DFT results

C4H7BrINS2 (Cc)
functional: r2SCAN+D3(BJ)
remark: without LO-TO splitting
ω_max(Γ): 3169 cm⁻¹